Computed values

[GGA-PBEsol] Zr2MoGe2 (P4/mbm): E_form = -0.75 eV atom⁻¹